Simulation summary

- fcc Ir(111) / 4 atomic planes of CsCl-type RuAl(110) / fcc Ir(111) junction, listed from the bottom up, matched at 15:8:15 surface cells, strained by up to 2.2%, close-packed rows parallel, the two leads twinned: r2SCAN (remark: this method missed its lab check; an idealized interface; it has moments that may be an artifact) W_adh (RuAl/upper Ir) 4.72 J/m^2
- the aqueous conversion of [MoF4(OH)2]²⁻ (octahedral, triplet) to [MoOF4(H2O)]²⁻ (octahedral, singlet), balanced by liquid water: LC-ωPBE-D3(BJ)/SMD//B3LYP-D4 with no outer waters (remark: not checked against measurements) ΔG°(25 °C) 90.0 kJ mol⁻¹
- CH-covered Al-terminated γ-TiAl(110), in-plane cell area 1.37 nm²: optB88-vdW//rev-vdW-DF2 (remark: not checked against measurements) mean energy of formation per adsorbate from CH4(g) and H2(g) at 0.7 per nm² 0.67 eV, mean energy of formation per adsorbate from CH4(g) and H2(g) at 2.2 per nm² 0.65 eV, mean energy of formation per adsorbate from CH4(g) and H2(g) at 4.4 per nm² 0.80 eV, mean energy of formation per adsorbate from CH4(g) and H2(g) at 6.6 per nm² 1.01 eV
- O vacancy in low-density a-InGaZnO4 (density 5.53 g/cm³), E_F = E_CBM, μ = ½E(O2): HISS (remark: a learned potential made the glass; not checked against measurements) site-to-site standard deviation of the formation energy in charge state +2 0.67 eV